Calculated properties

Compound  Symmetry  System  Functional  Remark  Result
Ru  No. 194  Ti randomly substituted for Ru, c = 6.2/100 per lattice site  DFT (PBEsol)  -  typical dNN(Ti–Ti) 3.55 angstrom; typical shortest Ti–Ru distance for each Ti atom 2.63 angstrom; typical dNN(Ru–Ru) 2.61 angstrom
a-Co65Ti35  -  melt-quenched, spin-polarised run started ferromagnetic  DFT (PBEsol)  a learned potential made the glass  typical distance from Ti to the nearest atom of the same element 2.82 angstrom; typical d(Ti–nearest Co) 2.34 angstrom; typical distance from Co to the nearest atom of the same element 2.33 angstrom